First-principles data

[MACE-MPA-0 (machine-learned potential)] Ga6NaPd [P4/mmm]: compression modulus = 50 GPa
[GFN1-xTB (tight binding)] CHfN5V5 [P3m1]: compression modulus = 183 GPa
[PET-OMat-S (machine-learned potential)] BInNP [P3m1]: compression modulus = 122 GPa
[PET-OMat-S (machine-learned potential)] AuMg6Sb [Amm2]: compression modulus = 41 GPa
[MACE-MPA-0 (machine-learned potential)] NbTaAl4 [Imma]: compression modulus = 152 GPa
[PBEsol] BrI2PbRb [P4/mmm]: compression modulus = 19 GPa
[PET-MAD-S 1.6 (machine-learned potential)] Ag5LiSn2 [Pm]: compression modulus = 68 GPa
[PET-MAD-S 1.6 (machine-learned potential)] InAl2BAs4 [P3m1]: compression modulus = 73 GPa